Calculated properties

According to r2SCAN+D3(BJ), MgSnAsP [I212121] has a m_e* of 0.13 m0.

At the PBEsol level, Fr2Tl2IBr3 [Pm] shows a m_e* of 0.40 m0.

At the AM05 level, SrBa3S4 [R-3m] shows a m_e* of 0.44 m0.

According to PBEsol, BiAlS3 [P21/m] has a m_e* of 0.38 m0.

According to mBJ, BeAg2I4 [I-42m] has a m_e* of 0.34 m0.

According to TM, Sr3SeO6 [R-3] has a m_e* of 0.51 m0.

According to r2SCAN+D3(BJ), ScBr2Cl [C2/m] (remark: doubtful) has a m_e* of 1.64 m0.

At the AM05 level, MgNiO2 [Pmmm] shows a m_e* of 1.04 m0.

According to AM05, KICl [Cm] has a m_e* of 0.90 m0.

At the optPBE-vdW level, Mg2BeHgZn2Te3S3 [P1] shows a m_e* of 0.16 m0.

According to rVV10, SnGeSTe [Pmn2_1] (remark: doubtful: two programs disagree under rVV10) has a m_e* of 0.44 m0.

According to MS1, RbAu3S2 [P-3m1] has a m_e* of 0.37 m0.

At the rVV10 level, Zr2PtS3Se3 [P3m1] (remark: doubtful: the gap is so narrow that the bands may be inverted) shows a m_e* of 0.60 m0.

According to rVV10, LiHgBr3 [C2/m] has a m_e* of 0.33 m0.

At the r²SCAN level, ScAgO2 [P6_3/mmc] (biaxial ε_∥ = +0.5%, (0001) plane) shows a m_e* of 0.60 m0.

According to SG4, Ag2GaAlO4 [Pmma] has a m_e* of 0.40 m0.

According to r²SCAN, CuHg2BS4 [I-4] has a m_e* of 0.10 m0.

At the PBEsol level, aluminum arsenate (AlAsO4) [F-43m] shows a m_e* of 0.51 m0.

According to rev-vdW-DF2, Rb6OPo2 [P-3m1] has a m_e* of 0.19 m0.

At the HSE06 level, Sn5SSe3Te [I4mm] (remark: doubtful: the gap is so narrow that the bands may be inverted) shows a m_e* of 0.17 m0.

According to HSE06, Pb2CrSbO6 [C2/m] (remark: doubtful) has a m_e* of 0.49 m0.

At the r²SCAN level, CdIn2SiO6 [R3] shows a m_e* of 0.23 m0.

According to optPBE-vdW, GaAl3P3Sb [R3m] has a m_e* of 0.20 m0.

According to r2SCAN+D3(BJ)-ATM, NaAgAu2Se2 [C2/m] has a m_e* of 0.37 m0.